| Compound | Functional | Result |
|---|---|---|
| Σ17(410) grain boundary in Cu with substitutional O at the loose site | DFT (r2SCAN) | ΔE$_{seg}$ per defect -0.95 eV; grain boundary energy per unit area 0.4 J/m²; excess volume 0.924 Å; GB resistance-area product (RA) 0.826 fΩ m² |
| Σ = 5 (210) molybdenum grain boundary with sulfur segregated to the tight substitutional site | PET-MAD (a learned potential, relaxed ang: 6.5) | ΔE$_{seg}$ per defect -1.91 eV; grain boundary energy per unit area 0.57 J/m²; excess volume 0.852 Å |
| a Σ19(331) grain boundary in Cu with S for its roomy atom, in a 2-fold cell | r2SCAN (on a learned potential's structure, coarse mesh) | ΔE$_{seg}$ per defect -0.81 eV; grain boundary energy per unit area 0.48 J/m² |
| (10$\bar{1}$2) grain boundary in Ru with O at interstitial sites 1 and 3 | DFT (r2SCAN) | ΔE$_{seg}$ per defect -1.97 eV; grain boundary energy per unit area -2.67 J/m²; excess volume 1.21 Å; GB resistance-area product (RA) 0.988 fΩ m² |